Simulation summary

At the rev-vdW-DF2 level, a two-dimensional crystal of MgPSe3 shows a conduction band minimum below the vacuum level of 4.0 eV.
At the PBEsol level, a (100) film of Rb2NbO3F (about 10 Å thick) shows a conduction band minimum below the vacuum level of 3.2 eV.
At the HSE06 level, a sheet of WMoSeTe3 (remark: doubtful) shows a conduction band minimum below the vacuum level of 3.8 eV.
At the r²SCAN+D3(BJ) level, a two-dimensional crystal of BaBi2F12 (P-1) (number of layers: 2) shows a conduction band minimum below the vacuum level of 7.5 eV.
At the HSE06 level, the (010) surface of double perovskite Ca2FeOsO6 (P21/c) (5.5 Å film) (remark: doubtful) shows a conduction band minimum below the vacuum level of 3.7 eV.
According to r²SCAN+D3(BJ)-ATM, AgCd2AlS4(100) surface (I-42m) (14.3 Å thick layer) has a conduction band minimum below the vacuum level of 5.0 eV.
According to HISS, BaH2TeO2F4(100) surface (Pmn2_1) (12.3 Å thick layer) has a conduction band minimum below the vacuum level of 1.4 eV.
According to r²SCAN+rVV10, Sr2Mn2SnO8(110) surface (C2/m) (10.4 Å thick layer) has a conduction band minimum below the vacuum level of 3.4 eV.
According to HSE06, a two-dimensional crystal of CdI2-type CoBr2 (number of layers: 4) has a conduction band minimum below the vacuum level of 4.0 eV.
At the r2SCAN level, In2AlPAs2(100) surface (I-4m2) (8.3 Å thick layer) shows a conduction band minimum below the vacuum level of 3.9 eV.
According to WC, K2HgCl4(010) surface (C2/m) (6.2 Å thick layer) has a conduction band minimum below the vacuum level of 3.4 eV.
At the r²SCAN+rVV10 level, a two-dimensional crystal of Bi3SbGa2Te9 (Cm) (number of layers: 2) (remark: doubtful) shows a conduction band minimum below the vacuum level of 4.7 eV.